{"formula": "Mo3N", "sg": "R-3c", "xc": "HSE06", "computed energy gap [eV]": 0.00}
{"formula": "Ba₂In₆BiSb", "sg": "Amm2, No. 38", "xc": "HISS", "computed energy gap [eV]": 0.00}
{"formula": "Zr₃TeSe₂", "sg": "R32, No. 155", "xc": "HSE06", "computed energy gap [eV]": 0.00}
{"formula": "SrMgPdGe₂", "sg": "F222, No. 22", "xc": "optB86b-vdW", "volume [Å3/atom]": 20.7}